bare CoSi2(111), ending in a Si-Co-Si trilayer, surface Co atom (bonded to 7 Si, and to C of the adsorbate; 0.5 Å below the adsorbate-free surface's top heavy atom) beside intact adsorbed Co2(CO)8, coverage 0.91 per nm²
functional: r²SCAN ΔSCF on r²SCAN+rVV10 geometries
remark: its lab check passed, but had no case like this; at best metastable, as a reacted form is lower
Co 2p3/2 chemical shift referenced to the substrate's own Co 2p3/2 line: 0.31 eV
initial-state contribution to the substrate-referenced cobalt 2p3/2 binding-energy shift: 0.35 eV
relaxation contribution to the Co 2p3/2 chemical shift with respect to the substrate peak: -0.04 eV

clean Co(0001), surface Co atom (bonded to 9 Co, and to O of the adsorbate; 0.1 Å above the adsorbate-free surface's top heavy atom) beside reacted WOCl4 (split into Cl3OW (on Co) and Cl (on Co)), adsorption density 1.19 nm⁻²
functional: r²SCAN ΔSCF on r²SCAN+rVV10 geometries
remark: its lab check passed, but had no case like this; other products may be lower; about the mean of a spin-split line
Co 2p3/2 chemical shift referenced to the substrate's own Co 2p3/2 line: -0.06 eV
initial-state contribution to the substrate-referenced cobalt 2p3/2 binding-energy shift: -0.04 eV
relaxation contribution to the Co 2p3/2 chemical shift with respect to the substrate peak: -0.02 eV